First-principles data

## tetragonal Cr2Ca3O7 [I4/mmm]
r2SCAN+U results
formation energy: -2.73 eV per atom

## CaIr2As2 [P4/nmm]
r²SCAN results
interband ε2 at 3 eV: 9.0
interband ε2 at 5 eV: 7.1

## orthorhombic Hg3Au2Ca2 [Cmmm]
r²SCAN results
ε1 at 633 nm: -12
ε2 at 633 nm: 18

## ferroelectric CsH2PO4
r2SCAN + spin-orbit coupling results
spin-splitting energy ΔE (VB): 0.00 meV
conduction-band spin splitting: 0.00 meV

## tetragonal SnCuAs2 [I-42d]
r²SCAN results
reflectance (λ = 450 nm): 34 %
reflectance (λ = 550 nm): 29 %
reflectance (λ = 633 nm): 30 %
reflectance (λ = 650 nm): 31 %

## orthorhombic Ga2CaO4 [Pna21]
r2SCAN shifted to the HSE06 gap results
zero-frequency electronic refractive index: 1.77
high-frequency dielectric constant: 3.12
real part of the complex refractive index at 589 nm: 1.79
long-wavelength refractive-index anisotropy: 0.027
optical anisotropy Δn (589 nm): 0.028
Abbe number: 42
observed: Ga2CaO4 (phase not stated): refractive index = 1.751 (at 589 nm, least principal value)

## hexagonal Ga3Co2Zr [P6/mmm]
r²SCAN results
number of electrons in occupied 4d states per Zr atom: 2.9
normalized first moment of the occupied Zr 4d projected density of states about EF: -2.15 eV
number of electrons in occupied 3d states per Co atom: 8.0
normalized first moment of the occupied Co 3d projected density of states about EF: -1.75 eV
number of electrons in occupied 4s states per Ga atom: 1.0
normalized first moment of the occupied Ga 4s projected density of states about EF: -7.62 eV

## hexagonal SnCu2Pa [P63/mmc]
r²SCAN results
interband ε2 at 0.5 eV: 56
interband ε2 at 0.75 eV: 35
interband ε2 at 1 eV: 29
interband ε2 at 1.25 eV: 30
interband ε2 at 1.5 eV: 32
interband ε2 at 2 eV: 21

## orthorhombic Al2Fe3Mn [Cmmm]
r²SCAN results
interband ε2 at 3 eV: 12
interband ε2 at 5 eV: 8.1

## tetragonal Sc4CON2 [I4/mmm]
r²SCAN results
average Bader volume of Sc: 8.9 Å³
average Bader volume of C: 15.8 Å³
average Bader volume of O: 12.7 Å³
average Bader volume of N: 14.5 Å³

## tetragonal Sn2Au4K [I-4c2]
r²SCAN results
spectral position of the reflectivity minimum: 560 nm
dip reflectivity R_dip: 49 %

## rhombohedral InPt3Na2 [R-3m]
r²SCAN results
ε1 at 633 nm: -6.2
ε2 at 633 nm: 15

## orthorhombic AgEuCeTe2Se [Cmcm]
r2SCAN+rVV10 results
magnetization: 0.53 T

## monoclinic Ga4Cr3 [C2/m]
r²SCAN results
B0: 75 GPa

## tetragonal Ag4CuCa5 [P4/mmm]
r²SCAN results
ratio of absorption cross-section to particle volume for a small sphere suspended in water at wavelengths of 400 to 700 nm: 45 μm²/μm³
ratio of absorption cross-section to particle volume for a small sphere suspended in water at wavelengths of 700 to 1350 nm: 7.9 μm²/μm³

## orthorhombic Zn4PdY [Cmcm]
r²SCAN results
density of states at the Fermi level: 0.46 per eV per atom

## hexagonal Ga6Au3Sr2 [P-62m]
r²SCAN results
reflectance (λ = 450 nm): 54 %
reflectance (λ = 550 nm): 57 %
reflectance (λ = 633 nm): 64 %
reflectance (λ = 650 nm): 64 %

## tetragonal Zn5Au2Ir [I4/mmm]
r²SCAN results
formation energy: -0.22 eV per atom

## La12Ni5In [Immm]
r²SCAN results
EFG Vzz (In): 3.01 ×10²¹ V/m²
asymmetry parameter of the electric field gradient at In: 0.18
magnitude of CQ(In): 56.2 MHz
frequency of the uppermost In NQR line: 9.34 MHz

## trigonal Sn2KRbAs2 [P3m1]
r2SCAN+rVV10 results
in-plane (ab) hole effective mass: 1.5 m_0
c-axis hole mass mh,c: 0.16 m_0

## NaGdMo2O8 [I-4]
r²SCAN results
effective mass of electrons: 2.30 m_0

## orthorhombic HfY3N4 [Cmmm]
r²SCAN results
modulus of rigidity (G): 147 GPa
E: 353 GPa
Poisson's ratio: 0.20
density ρ: 7.60 g/cm^3
B: 196 GPa
AU: 0.01

## tetragonal GdLaO2Te [I4mm]
r²SCAN results
magnitude of CQ(Gd): 550 MHz
frequency of the uppermost Gd NQR line: 275 MHz
EFG Vzz (O): -1.14 ×10²¹ V/m²
asymmetry parameter of the electric field gradient at O: 0.03
magnitude of CQ(O): 0.703 MHz
frequency of the uppermost O NQR line: 0.211 MHz

## monoclinic Ir3RhSi4 [Pm]
r²SCAN results
density of states at the Fermi level: 0.18 per eV per atom

## orthorhombic BiBaO3 [Imma]
r²SCAN results
ħω_p: 3.61 eV
√⟨v_F²⟩: 6.94 ×10⁵ m/s
figure of merit ρ0λ: 28.3 ×10⁻¹⁶ Ω m²
minimum plasma frequency: 3.41 eV
ωp,max: 3.71 eV
figure of merit ρλ along the optimal transport axis: 26.2 ×10⁻¹⁶ Ω m²

## hexagonal PtFe2Ba3O9 [P63mc]
r2SCAN+U results
Pugh's ratio B/G: 2.03
speed of longitudinal sound waves: 5.40 km/s
transverse speed of sound: 2.94 km/s
average acoustic velocity: 3.28 km/s
Debye temperature (ΘD): 413 K
minimal lattice thermal conductivity (k_min): 1.1 W m-1 K-1

## hexagonal AlS [P63/mmc]
r2SCAN+rVV10 results
energy above the convex hull: 39 meV per atom
atomisation energy per atom: 4.42 eV per atom
density ρ: 2.24 g/cm^3

## orthorhombic AlGa3La2 [Fmmm]
r²SCAN results
ε1 at 633 nm: 3.8
ε2 at 633 nm: 15

## monoclinic Pu2UCs3Se6 [C2/m]
r2SCAN+rVV10 results
number of electrons in occupied 5p states per Cs atom: 6.0
DOS-weighted average of E − E_VBM over occupied Cs 5p states: -9.84 eV
number of electrons in occupied 6d states per U atom: 2.0
number of electrons in occupied 5f states per U atom: 3.1
DOS-weighted average of E − E_VBM over occupied U 5f states: -0.33 eV
number of electrons in occupied 6d states per Pu atom: 1.9

## trigonal CrSrLiF6 [P312]
r2SCAN+U results
energy above the convex hull: 0.0 meV per atom
density ρ: 3.60 g/cm^3

## monoclinic SrBa2F8 [C2/m]
HSE results
calculated electronic band gap: 2.97 eV

## monoclinic MnCa5O6 [C2/m]
r2SCAN+U results
Pugh's ratio B/G: 1.60
speed of longitudinal sound waves: 7.82 km/s
transverse speed of sound: 4.56 km/s
average acoustic velocity: 5.06 km/s
Debye temperature (ΘD): 636 K
minimal lattice thermal conductivity (k_min): 1.7 W m-1 K-1